DFT results

Calculations on ErMn2Si2 in I4/mmm with r²SCAN yield a M_tot (excl. 4f) of 0.00 μB per formula unit.
Calculations on FeTeCl7 in P1 with r2SCAN+U+rVV10 yield a ΔEf of -0.8 eV/atom.
With r²SCAN, we obtain for ScAlB4 in Pbam an intraband plasma frequency of 4.06 eV, a vF,rms of 6.33 ×10⁵ m/s, an interconnect figure of merit ρλ of 19.9 ×10⁻¹⁶ Ω m², a lowest Drude plasma frequency of 3.02 eV, a maximum plasma energy ħω_p of 5.39 eV and a ρλ product along the best axis of 12.1 ×10⁻¹⁶ Ω m².
Calculations on Au2AgAl in I4/mmm with r²SCAN yield a mean atoms-in-molecules (AIM) charge on Au of -0.91 e, a mean atoms-in-molecules (AIM) charge on Ag of 0.14 e and a mean atoms-in-molecules (AIM) charge on Al of 1.68 e.
With r2SCAN+rVV10, we obtain for C17H15N3S2 in P-1 a mean atoms-in-molecules (AIM) charge on C of 0.13 e, a mean atoms-in-molecules (AIM) charge on H of 0.10 e, a mean atoms-in-molecules (AIM) charge on N of -1.31 e and a mean atoms-in-molecules (AIM) charge on S of 0.11 e.
With r²SCAN, we obtain for Sr2Ni12P7 in P-6 a maximum ρλ over the transport axes of 35.1 ×10⁻¹⁶ Ω m².
Calculations on copper aluminum diselenide (CuAlSe2) in P42/m with r2SCAN + spin-orbit coupling yield an Eg (r2SCAN+SOC) of 2.56 eV. As measured, CuAlSe2 (I-42d) has a band gap of 2.6 eV.
Calculations on HfZrSbP in P63mc with r²SCAN yield a Zr quadrupolar coupling constant CQ (absolute value) of 7.43 MHz, a highest NQR transition frequency for Zr of 2.23 MHz, a principal component of the electric field gradient at the antimony site of -4.14 ×10²¹ V/m², an asymmetry parameter of the electric field gradient at Sb of 0.00, a Sb quadrupolar coupling constant CQ (absolute value) of 54.4 MHz and a highest NQR transition frequency for Sb of 16.3 MHz.